orthorhombic chromic arsenate (Cmmm) / HSE06 / calculated least direct gap: 3.28 eV